AM05 run on hexagonal Ge2 Mo3 Si1 Ti3 (P-62m) finished: formation energy from the elements = -0.57 eV per atom
GGA-PBEsol run on Ba2CaS3 (P-3m1) finished: formation energy from the elements = -2.14 eV per atom
PET-MAD-S 1.6 (machine-learned potential) run on HfTaNb2Ge2 (I4mm) finished: formation energy from the elements = -0.52 eV per atom
r2SCAN meta-GGA run on monoclinic Al2 In1 N4 Sc1 (P2/m) finished: formation energy from the elements = -1.16 eV per atom
r2SCAN meta-GGA run on rhombohedral Bi1 Br1 Ca2 (R-3m) finished: formation energy from the elements = -1.53 eV per atom
optB86b-vdW run on trigonal S7 Sn3 Te1 Ti1 (P3m1) (remark: doubtful: it includes the strain energy of another functional's geometry) finished: formation energy from the elements = -0.68 eV per atom
r²SCAN+SOC run on tetragonal Nb4 Rh1 (I4/m) finished: formation energy from the elements = -0.22 eV per atom
PET-OMAD-S (machine-learned potential) run on monoclinic Ga1 La1 Se2 (P2_1) finished: formation energy from the elements = -1.32 eV per atom
HSE06 hybrid DFT run on monoclinic Au10 Cr1 Mo1 (C2/m) finished: formation energy from the elements = 0.08 eV per atom
HSE06 hybrid DFT run on Nb7Pt (P4/mmm) finished: formation energy from the elements = -0.27 eV per atom
r2SCAN meta-GGA run on tetragonal Au3 Mg2 W1 (P4/mmm) finished: formation energy from the elements = -0.14 eV per atom
DFT-LDA run on CdHg4Se2Te3 (R3m) finished: formation energy from the elements = -0.20 eV per atom